Computed values

We ran DFT-r2SCAN on W diffusion along the Σ9 (221)[1-10] symmetric tilt grain boundary in bcc Mo (remark: this method missed its lab check) and found that its segregation energy relative to the most stable site in bulk Mo (negative = favourable) is 0.01 eV.
When H diffusion along the coincidence interface between Mo (110) and Ru (0001) (15:16 interface supercell, azimuthal rotation 24.7°, misfit strain of 3% and 0.9% taken up by Ru) is calculated with DFT-r2SCAN (remark: this method missed its lab check; an idealized interface), the segregation energy relative to the most stable site in bulk Mo (negative = favourable) is -0.51 eV.